compound  symmetry  system  method  remark  isotropic ⁶⁹Ga hyperfine coupling a [MHz]  axial ⁶⁹Ga hyperfine coupling b (A∥ = a + 2b) [MHz]
GaN  -  Ag incorporated on the Ga sublattice, charge -1, spin 1/2, about C3v symmetry, nucleus: Ga with 4 N at 1.95 to 1.96 Å, 7.3 Å from the atom with the most spin  r²SCAN on HSE06 geometries  the isotropic part lacks core polarization; in a test radical the isotropic part was over 25% off the all-electron value  13.2  0.97
AlN  -  defect pair of Ga incorporated on the Al sublattice and Ge incorporated on the Al sublattice, charge 0, spin 1/2, about Cs symmetry, nucleus: Ga with 4 N at 1.93 to 1.98 Å, part of the defect, 3.21 Å from the atom with the most spin  r²SCAN on HSE06 geometries  this charge is never the stable one; rough, as it's sensitive to the k-mesh; the isotropic part lacks core polarization; in a test radical the isotropic part was over 25% off the all-electron value  2.29  0.27
GaAs  -  defect pair of Si incorporated on the As sublattice and the As vacancy, charge -1, spin 1/2, about C1 symmetry, nucleus: Ga with 4 As at 2.45 to 2.46 Å, 4.13 Å from the atom with the most spin  DD-PBE0 on HSE06 geometries  this charge is never the stable one; the isotropic part lacks core polarization  155  5.75
β-Ga2O3  C2/m  Li on Ga's site next to Zn on Ga's site, charge 0, spin 1/2, on the Ga site with 4 O at a mean 1.84 Å and the Ga site with 4 O at a mean 1.84 Å, about C1 symmetry, nucleus: Ga with 4 O at 1.82 to 1.87 Å, 1.87 Å from the atom with the most spin  r²SCAN on HSE06 geometries  the isotropic part lacks core polarization; in a test radical the isotropic part was over 25% off the all-electron value  -77.2  1.44
GaP  -  Sb incorporated on the Ga sublattice, charge -1, spin 1/2, about C3v symmetry, nucleus: Ga with 4 P at 2.36 Å, 8.34 Å from the atom with the most spin, mean of 3 alike  HSE  the isotropic part lacks core polarization  34.3  1.28